| formula | case | method | remark | lg(k/s⁻¹) for passage through the transition state at 400 °C | lg(k/s⁻¹) for passage through the transition state at 600 °C | lg(k/s⁻¹) for passage through the transition state at 800 °C | lg(k/s⁻¹) for passage through the transition state at 1000 °C |
|---|---|---|---|---|---|---|---|
| otherwise H-covered Si(110) | reaction BH2* + H* → BH* + H2(g) (elimination from an adsorbed fragment; the group's H leaves with the other site's H, and its B atom bonds to that site) at two bonded surface atoms (Si-BH2 and Si-H), 1.25 nm² cell | transition-state theory on HSE06-D3(BJ)//r²SCAN+rVV10 | not checked against measurements; an unconfirmed saddle | -0.6 | 2.9 | 5.1 | 6.6 |